* In₅P₃Te₃ in Cm, monoclinic: r2SCAN+rVV10 theoretical density 5.31 g/cm³, energy above the convex hull of competing phases 26 meV/atom, E_coh 3.20 eV per atom
* BaLa₂MgO₅ in Immm, orthorhombic: DFT (r2SCAN) theoretical density 6.15 g/cm³, energy above the convex hull of competing phases 20 meV/atom, E_coh 6.18 eV per atom
* fcc platinum: r2SCAN+rVV10 theoretical density 21.43 g/cm³, energy above the convex hull of competing phases 1 meV/atom, E_coh 6.12 eV per atom; vs experiment: density = 21450 kg/m³ (cubic, 293 K), cohesive energy = 5.84 eV per atom (tabulated as surface binding energy, taken equal to cohesive energy)
* Pb16Ti15TcO48 in I4mm: DFT (r2SCAN) theoretical density 7.81 g/cm³, energy above the convex hull of competing phases 6 meV/atom, E_coh 5.70 eV per atom, electronic density of states at the Fermi level N(E_F) 0.00 per eV per atom
* LaRhZn in Pnma, orthorhombic: r2SCAN+rVV10 theoretical density 8.39 g/cm³, energy above the convex hull of competing phases -23 meV/atom, E_coh 4.60 eV per atom, electronic density of states at the Fermi level N(E_F) 0.51 per eV per atom
* La₃CdAlS₇ in P6₃, hexagonal: DFT (r2SCAN) theoretical density 4.59 g/cm³, energy above the convex hull of competing phases 10 meV/atom, E_coh 5.08 eV per atom
* TiGe in Pnma: r2SCAN+rVV10 theoretical density 6.33 g/cm³, energy above the convex hull of competing phases 30 meV/atom, E_coh 5.15 eV per atom, electronic density of states at the Fermi level N(E_F) 0.21 per eV per atom; vs experiment: TiGe (orthorhombic, Pmm2): density = 5.86 g/cm³
* Mg₃Au₆Zn in P2₁/m, monoclinic: DFT (r2SCAN) theoretical density 12.84 g/cm³, energy above the convex hull of competing phases 7 meV/atom, E_coh 3.15 eV per atom, electronic density of states at the Fermi level N(E_F) 0.26 per eV per atom
* SmCu₂Ga₂ in I4/mmm, tetragonal: DFT (r2SCAN) theoretical density 7.99 g/cm³, energy above the convex hull of competing phases 9 meV/atom, electronic density of states at the Fermi level N(E_F) 0.46 per eV per atom
* Mn₂Fe₅Al in R3̄m, rhombohedral: DFT (r2SCAN) theoretical density 6.87 g/cm³, energy above the convex hull of competing phases 148 meV/atom, E_coh 4.13 eV per atom, electronic density of states at the Fermi level N(E_F) 0.80 per eV per atom
* MnV₂O₅ in Cmcm, orthorhombic: r2SCAN+U theoretical density 4.30 g/cm³, energy above the convex hull of competing phases 24 meV/atom
* strontium hafnate (SrHfO₃) in Pnma, orthorhombic, without spin polarization: r2SCAN+rVV10 theoretical density 7.71 g/cm³, E_coh 7.16 eV per atom; vs experiment: SrHfO3 (orthorhombic perovskite, Pnma): density = 7.6 g/cm³
* HoNiGe₂ in Cmcm, orthorhombic: DFT (r2SCAN) theoretical density 8.84 g/cm³, energy above the convex hull of competing phases -13 meV/atom, electronic density of states at the Fermi level N(E_F) 0.37 per eV per atom
* titanium monosulfide (TiS) in P6̄m2, hexagonal: DFT (r2SCAN) theoretical density 4.47 g/cm³, energy above the convex hull of competing phases -124 meV/atom, E_coh 5.47 eV per atom, electronic density of states at the Fermi level N(E_F) 0.15 per eV per atom; vs experiment: TiS (hexagonal, P63/mmc): density = 4.46 g/cm³ (theoretical density)
* Sc₆S₅ in C2/m, monoclinic: r2SCAN+rVV10 theoretical density 3.51 g/cm³, energy above the convex hull of competing phases 6 meV/atom, E_coh 5.64 eV per atom, electronic density of states at the Fermi level N(E_F) 0.44 per eV per atom
* ZrB12 in Fm-3m: DFT (r2SCAN) theoretical density 3.63 g/cm³, energy above the convex hull of competing phases 17 meV/atom, E_coh 6.38 eV per atom, electronic density of states at the Fermi level N(E_F) 0.10 per eV per atom; vs experiment: density = 3.63 g/cm³ (D2f (UB12 type), X-ray density)
* L21 ScAu₂In: r2SCAN+rVV10 theoretical density 12.20 g/cm³, energy above the convex hull of competing phases 8 meV/atom, E_coh 4.31 eV per atom, electronic density of states at the Fermi level N(E_F) 0.42 per eV per atom
* U₂O₂Se in P3̄m1, trigonal: DFT (r2SCAN) theoretical density 10.35 g/cm³, energy above the convex hull of competing phases -86 meV/atom, E_coh 6.71 eV per atom, electronic density of states at the Fermi level N(E_F) 0.04 per eV per atom
* W₂O₂(PO₄)(P₂O₇) in P2₁/c, monoclinic: r2SCAN+U theoretical density 3.95 g/cm³, energy above the convex hull of competing phases 4 meV/atom
* olivine-type CaYGaO₄: DFT (r2SCAN) theoretical density 4.43 g/cm³, energy above the convex hull of competing phases -16 meV/atom, E_coh 6.02 eV per atom
* Na₂VO₃ in C2/m, monoclinic: DFT (r2SCAN) theoretical density 3.74 g/cm³, energy above the convex hull of competing phases 72 meV/atom, E_coh 4.85 eV per atom
* chromium niobate (CrNbO₄) in I4₁md, tetragonal: DFT (r2SCAN) theoretical density 5.33 g/cm³, energy above the convex hull of competing phases 9 meV/atom, E_coh 6.25 eV per atom
* Mg₂OsCu₃ in R3̄m, rhombohedral: DFT (r2SCAN) theoretical density 8.17 g/cm³, energy above the convex hull of competing phases 197 meV/atom, E_coh 3.78 eV per atom, electronic density of states at the Fermi level N(E_F) 0.61 per eV per atom
* Cu2InBSe4 in I-4: DFT (r2SCAN) theoretical density 5.73 g/cm³, energy above the convex hull of competing phases 51 meV/atom, E_coh 3.66 eV per atom